Computed values

La$_3$V$_2$N$_6$(101) (I4/mmm) (7.6 Å film) was studied in PBEsol, where its γ$_{surf}$ equals 1.3 J/m^2.
Sc9Ga3O2 (P-3m1) was studied in LDA, where its electronic density of states near the Fermi level (within about 0.4 eV) equals 0.849 states/eV per atom.